Simulation summary

one H atom on free-standing monolayer 1H-WS₂ with a double S vacancy spanning both faces at minimum separation, where the atom lands | r2SCAN+rVV10 | harmonic wavenumber of the guest with the sheet held still (highest mode) 1211 cm-1 | harmonic wavenumber of the guest with the sheet held still (2nd highest mode) 1000 cm-1 | harmonic wavenumber of the guest with the sheet held still (3rd highest mode) 816 cm-1